Q: What does r²SCAN give for an In atom (bonded to 5 O; 3.24 Å from the defect) at an O vacancy holding one H (charge +1; as H on metal; the missing O was bonded to 2 Ga and 1 Zn; nearest metals Ga at 1.8 Å, Zn at 2.0 Å, Ga at 2.8 Å, In at 2.9 Å and In at 3.4 Å) in am-InGaZnO$_{4}$ (remark: not checked against measurements; a learned potential made the glass; includes a lasting rearrangement of the glass; without the cell's charged background, about 0.2 eV higher per unit of positive charge; with the core hole its sign may differ)?
A: The ΔE$_{B}$(In 1s, initial state) with respect to the pristine-film In average is 0.38 eV and the initial-state ΔBE(In 1s) vs. the same atom without the defect is -0.03 eV.